First-principles data

| crystal | symmetry | system | theory | WF [eV] |
|---|---|---|---|---|
| (100) Y4Si3 surface | I-43d, cubic | Si-terminated, with 2 Y beneath | r²SCAN | 4.15 |
| (001) V3O5F surface | Pmn2_1, orthorhombic | O-terminated, with V beneath | r²SCAN | 5.86 |
| (10-14) Ba3Mn2IrO9 surface | R-3m, rhombohedral | terminated by half a layer of O, with Ba beneath | r²SCAN | 3.61 |
| (0001) ErHCl surface | R-3m, rhombohedral | Cl-terminated, with Er beneath | r2SCAN+rVV10 | 3.25 |
| (110) La2Pd3Al5 surface | Ibam, orthorhombic | terminated by half a layer of La, with Pd beneath | r²SCAN | 3.57 |
| (001) BaPtAuSn2 surface | P4/nmm, tetragonal | terminated by half a layer of Ba, with Pt beneath | r²SCAN | 1.78 |
| (011) MgNb2O4 surface | Pbcm, orthorhombic | terminated by half a layer of Nb, with 2 O, MgNb, 2 O and Nb beneath | r²SCAN | 3.42 |
| (110) fcc rhodium monohydride surface | - | RhH-terminated, with RhH beneath | r²SCAN | 4.53 |
| (001) zirconium monosulfide surface | I4_1md, tetragonal | Zr-terminated, with S beneath | r²SCAN | 4.47 |
| (10-14) SrHfSb2 surface | R-3m, rhombohedral | Sb-terminated, with SrHf beneath | r2SCAN+rVV10 | 3.92 |
| ZrTe3 | P21/m | (001) surface, ending in 2 Te over Zr | r2SCAN+rVV10 | 5.01 |
| (211) Y6Pt13Ga4 surface | Im-3m, cubic | terminated by 2 Pt, with Pt beneath | r²SCAN | 3.84 |
| (111) YMgCu4 surface | F-43m, cubic | Y-terminated, with Cu beneath | r²SCAN | 3.14 |
| (110) Ta3Ru5B2 surface | P4/mbm, tetragonal | terminated by 2 Ru, with Ta2Ru2B2 beneath | r²SCAN | 4.01 |
| γ2-Mn5Al8 | R3m | (02-21) surface, ending in Mn over Al (out of 3 Al) and 2 Mn | r²SCAN | 4.13 |
| (001) Ti3WB4 surface | Pm, monoclinic | terminated by half a layer of Ti, with Ti, B, B and W beneath | r²SCAN | 3.77 |
| SrMnCuGe2 | I-4m2 | (103) surface, ending in Cu over Ge | r²SCAN | 3.79 |
| (102) BiCu3S4 surface | I-42m, tetragonal | S-terminated, with BiCu3S2 beneath | r²SCAN | 5.19 |
| Ta3Ga2 | P4/mbm | (100) surface, ending in Ta over Ga | r²SCAN | 3.67 |
| (0001) Mg2Pd3Cu surface | P-3m1, trigonal | Pd-terminated, with Mg beneath | r²SCAN | 4.15 |
| (001) TiV2N surface | P4/nmm, tetragonal | TiN-terminated, with V beneath | r²SCAN | 3.14 |
| (001) MnIr5Al4 surface | P4/mmm, tetragonal | terminated by half a layer of Al, with Ir beneath | r²SCAN | 4.21 |
| (001) Co6Al5Si surface | Cmmm, orthorhombic | terminated by 3 Co, with Al2Si beneath | r²SCAN | 4.34 |
| Sr2Rh3IrSb4 | P-4m2 | (101) surface, ending in RhSb over RhSb and RhSb | r²SCAN | 4.72 |